r²SCAN predicts that MgY2 (Cmcm, No. 63) has an optical dielectric constant (real part, 633 nm) of -1.1 and an imaginary dielectric function ε_2(633 nm) of 21.